Calculated properties

1. vacuum-separated ZrO2 (010) slab containing 6 cation layers and constructed from the monoclinic structure (space group P21/c), pristine surfaces, 2D lattice optimized, areas of the initial as-cut cell: HSE06 on r²SCAN+rVV10 geometries (remark: not checked against measurements) surface formation energy (mean of both faces) 1.24 J m⁻², excess energy over the monoclinic bulk crystal (space group P21/c) 346.3 meV per cation, absolute difference in E_vac between the top and bottom surfaces 0.00 eV
2. vacuum-separated HfO2 (211) slab containing 2 cation planes and constructed from the antipolar orthorhombic structure (space group Pbca), orientation given in the axes of a 10.0 × 5.2 × 5.0 Å cell, both faces clean: r²SCAN+rVV10 (remark: not checked against measurements) surface formation energy (mean of both faces) 1.62 J m⁻², excess energy over the monoclinic bulk crystal (space group P21/c) 1155.6 meV per cation, relative energy of the parent bulk polymorph, referenced to bulk monoclinic P21/c 24.0 meV per cation, absolute difference in E_vac between the top and bottom surfaces 0.00 eV
3. free-standing (001) slab of tetragonal (P42/nmc) Hf0.5Zr0.5O2 with 6 cation layers, indexed on a 3.6 × 3.6 × 5.2 Å cell, Hf and Zr in alternate planes, at +1.5% biaxial strain, bare, held to its symmetry: one-shot HSE06 on r²SCAN+rVV10 orbitals and geometries (remark: not checked against measurements; keeps its phase only while its symmetry is held) surface formation energy (mean of both faces, relative to the equally strained crystal) 1.30 J m⁻², energy with respect to strain-free monoclinic bulk (P21/c) 515.0 meV per cation